Computed values

At the r2SCAN meta-GGA level, an O atom (bonded to 3 In and 1 Zn; 2.87 Å from the defect) at interstitial H (charge -1; as a hydroxyl; nearest metals In at 2.6 Å, In at 2.7 Å, In at 2.7 Å, In at 2.8 Å and In at 2.9 Å) in amorphous oxide with a metal composition of In:Ga:Zn = 2:3:1 (remark: such values missed their lab check; a learned potential made the glass; it may ionize in a larger cell; metals trap two of the electrons, and in HSE06 such forms are almost never as stable as charge +1; includes a lasting rearrangement of the glass) shows a ¹⁷O NMR quadrupolar coupling parameter C_Q of -1.29 MHz and an asymmetry parameter of the nuclear quadrupole interaction of 0.89.